Calculated properties

Crystal  Symmetry  Case  experiment  Method  Remark  Result
KBiO2  R-3m  -  -  PBE+D4  -  calculated smallest direct gap 1.707 eV
ScGaO3  R3c  -  -  MACE-MPA-0 (machine-learned potential)  -  mean atomic volume 11.0 A^3/atom
KNa3Ga6 intermetallic  I4mm  +1.5% biaxial strain parallel to (001)  -  DFT-LDA  doubtful  energy relative to the unstrained structure 3.238 meV/atom
mercury magnesium sulfide HgMgS2  P6_3mc  -  -  PET-OMAD-S (machine-learned potential)  -  bulk modulus B0 57 GPa
Hg2STe  P4/mmm  -  -  DFT (PBE)  -  mean atomic volume 25.6 A^3/atom
CdI2-type HfS2  -  uniaxially strained by +1% along [1-100]  unstrained HfS2 (CdI2 type, P-3m1): static permittivity 20.5 (in the basal plane, 298 K, infrared reflectance)  PBE+D3(BJ)  -  ε(0) 30.5
TaNb3As2P2  Cm  -  -  MACE-MPA-0 (machine-learned potential)  -  ΔHf -0.78 eV per atom
Te  Pm-3m  started as Pmma  Te (helical chains): band gap 0.33 eV  HSE06 hybrid DFT  -  calculated VBM–CBM gap 0.00 eV
Bi2Sb4Se6Te3  -  nanosheet, +2.4% in-plane biaxial strain  -  DFT (PBEsol)  -  calculated smallest direct gap 0.836 eV
strontium cobalt arsenide SrCo2As4  Fddd  -  -  DFT (PBE)  -  mean atomic volume 20.7 A^3/atom
tungsten chromium nitride WCrN  P4/nmm  uniaxially strained by -1% along [110]  -  DFT (PBEsol)  -  average DOS within approximately ±0.2 eV of the Fermi level 0.515 states/eV per atom; energy relative to the unstrained structure 2.128 meV/atom; uniaxial stress (tension positive) -6.846 GPa
Zr2As3PS12  Pm  +0.75% shear strain between [001] and [010]  -  PBE0@PBE  -  calculated VBM–CBM gap 2.59 eV